First-principles data

When Mn₃Co₃Al₅Ge [#35] is calculated with PBEsol, the density of states within about 0.4 eV of the Fermi level is 0.512 states/eV per atom, the spin polarisation near the Fermi level is -16.98 % and the largest spin moment on one atom is 2.168 μB.
When Pb3SrTa2O9 [P-3m1] is calculated with GW (G0W0 from r2SCAN), the calculated band gap is 3.4 eV.
We ran PET-OMat-S+D3(BJ) (machine-learned potential) on PbCd₃S₄ [#6] ((001)-plane biaxial strain: +2.25%) and found that its energy relative to the unstrained cell is 5.197 meV/atom and its mean in-plane stress, positive in tension is 1.456 GPa.
We ran HISS on CdHg₄Se₃Te₂ [#8] and found that its calculated band gap is 0.4 eV.
We ran PBEsol on Ruddlesden-Popper Sr2TiO4 [I4/mmm] (+3% shear strain between [110] and [001]) and found that its energy relative to the unstrained cell is 2.653 meV/atom and its shear stress is 2.117 GPa.
We ran MACE-MPA-0 (machine-learned potential) on HfTi₃Se₈ [#12] and found that its formation energy is -1.0 eV/atom.
When Rb2SnCl4I2 [I4/mmm] is calculated with HSE06, the calculated band gap is 2.4 eV.
When W₂V₂SSe₇ [#156] is calculated with r2SCAN+D3(BJ), the net magnetic moment is 0.2 μB/atom.